Computed values

Ti₂Ir₆B in No. 225, titanium-site vanadium, 1/8 substitution | DFT-PBEsol | substitution energy: 1.7 eV
half-Heusler ZrNiGe in No. 216, Sb_Ge, 1/8 substitution | r2SCAN-L (remark: doubtful: it includes the strain energy of another functional's geometry) | substitution energy: 0.4 eV
GaAl3P2As2 in P-4m2, In substituting for Al (next to 4 As), 1 in 12 | AM05 | substitution energy: 0.6 eV
PtTe in R-3m, P substituting for Pt, 1 in 14 | optB88-vdW (remark: doubtful: it includes the strain energy of another functional's geometry) | substitution energy: 0.8 eV
MoP (molybdenum monophosphide) in No. 156, Pb_Mo, 1/18 substitution | DFT-r2SCAN | substitution energy: 6.1 eV
A15 V₃Pd in No. 223, Ti_V, 1/24 substitution | r2SCAN+SOC (remark: doubtful: it includes the strain energy of another functional's geometry) | substitution energy: -0.4 eV
MgCN₂ (magnesium carbodiimide) in No. 194, Au_Mg, 1/18 substitution | DFT (LDA) (remark: doubtful: it includes the strain energy of another functional's geometry) | substitution energy: 6.3 eV
Ca2Mg3Ir in P63/mmc, La substituting for Ca, 1 in 12 | PET-MAD-S 1.6 (machine-learned potential) | substitution energy: -0.2 eV
MoSi2-type Au2Al in I4/mmm, Zn substituting for Al, 1 in 16 | PET-OMAD-S (machine-learned potential) | substitution energy: 0.5 eV
ZrPd₅Zn₄ in No. 123, Hg_Zn (site 2 of 2), 1/16 substitution | DFT-PBEsol | substitution energy: 1.0 eV
K₂CuVS₄ in No. 70, As_S, 1/16 substitution | DFT-PBEsol | substitution energy: 2.3 eV
Pd₈AuSn₆ in No. 148, Zn_Pd (12-fold site), 1/16 substitution | DFT-PBEsol | substitution energy: -0.3 eV
HP2-silicon(IV) sulfide in No. 14, Fe_Si (site 2 of 3), 1/12 substitution | BEEF-vdW (remark: doubtful: it includes the strain energy of another functional's geometry) | substitution energy: 2.2 eV
LaNiGa₃ in No. 107, Y_La, 1/5 substitution | BEEF-vdW | substitution energy: 0.3 eV
zircon-type yttrium vanadate, Ge_V, 1/6 substitution | OFR2 (remark: doubtful: it includes the strain energy of another functional's geometry) | substitution energy: 5.4 eV
antiperovskite Y₃AlC, Hg_Al, 1/8 substitution | DFT-r2SCAN | substitution energy: 0.1 eV
CaCu2O3 in Pmmn, Mg substituting for Ca, 1 in 8 | DFT-HSE06 (remark: doubtful: it includes the strain energy of another functional's geometry) | substitution energy: 0.9 eV
Cs₂LiBiCl₆ in No. 225, Zr_Bi, 1/4 substitution | DFT-HSE06 (remark: doubtful: it includes the strain energy of another functional's geometry) | substitution energy: -3.3 eV
Ca₂CdAsSb in No. 36, Cu_Cd, 1/6 substitution | r2SCAN+D3(BJ) (remark: doubtful) | substitution energy: 0.9 eV
cotunnite HfO2 in Pnma, Re substituting for Hf, 1 in 8 | DFT-PBEsol | substitution energy: 8.5 eV
Ti₃Ag₂ in No. 139, Zn_Ag, 1/18 substitution | r2SCAN+SOC (remark: doubtful: it includes the strain energy of another functional's geometry) | substitution energy: -0.3 eV
NbS3-I in P-1, Ge substituting for S (site 4 of 6), 1 in 24 | r2SCAN+SOC (remark: doubtful: it includes the strain energy of another functional's geometry) | substitution energy: 2.6 eV
CrIr₃ in No. 221, Co_Ir, 1/24 substitution | PET-OMat-S (machine-learned potential) | substitution energy: 0.4 eV
Ca₃Ir₄Sn₄ in No. 121, Cd_Sn, 1/12 substitution | rev-vdW-DF2 (remark: doubtful: it includes the strain energy of another functional's geometry) | substitution energy: 1.0 eV
V3MnIr4 in Cmmm, Cu substituting for Ir (site 2 of 2), 1 in 16 | DFT-PBEsol (remark: doubtful) | substitution energy: 1.2 eV
HfTi4C2N3 in R3m, P substituting for C (next to 6 Ti), 1 in 8 | DFT-PBEsol | substitution energy: 1.4 eV
HfSnSSe3 in P2/m, Ga substituting for Sn (next to 2 S and 4 Se), 1 in 4 | rev-vdW-DF2 | substitution energy: 0.3 eV
Rh4Zn3Sb in I4/mmm, Cd substituting for Sb, 1 in 4 | SevenNet-l3i5 (machine-learned potential) | substitution energy: 0.5 eV
WAl₁₂ in No. 204, Ge_W, 1/4 substitution | DFT-HSE06 | substitution energy: 2.6 eV
B2 RhAl in Pm-3m, Bi substituting for Al, 1 in 16 | TM (remark: doubtful: it includes the strain energy of another functional's geometry) | substitution energy: 4.5 eV
BaScCuSe3 in Cmcm, Cl substituting for Se (4-fold site), 1 in 18 | DFT-HSE06 | substitution energy: 0.7 eV
double perovskite strontium aluminum tantalate in No. 225, Sc_Ta, 1/4 substitution | MACE-MPA-0 (machine-learned potential) | substitution energy: 3.2 eV